compound	space group	case	functional	result
beta-Si₃N₄	No. 176	neutral Li interstitial defect, 28-atom cell, Si-rich	SevenNet-l3i5 (machine-learned potential)	defect formation energy -0.5 eV
zincblende GaP	No. 216	Pb dopant on a Ga site, 1 in 16	DFT (PBE)	lattice constant a 5.558 Å; mean distance from the doped site to its 4 nearest neighbours 2.674 Å; change in volume per atom 3.085 %